Calculated properties

Compound & Method & Work of separation [J/m²] & Shortest distance across the interface [Å] & Interfacial dipole energy [eV] \\
\hline
Bi2Se3(0001) on SrO2(001) & r²SCAN+rVV10 & 0.35 & 3.15 & 0.04 \\